Computed values

Al3Ga2InAs6 (Pm, No. 6)
functional: PBE0@PBE
theoretical smallest direct gap: 2.482 eV

θ-Ga2Cu (P4/mmm)
functional: DFT-r2SCAN
remark: doubtful: it includes the strain energy of another functional's geometry
energy of formation: 0.0 eV per atom